decomposition of SiN(CH3)2* into N(CH3)2* and Si* over Ni/Si-terminated NiSi(111); RPBE//rev-vdW-DF2 (remark: not checked against measurements); ΔEr (each adsorbed species calculated separately) -0.48 eV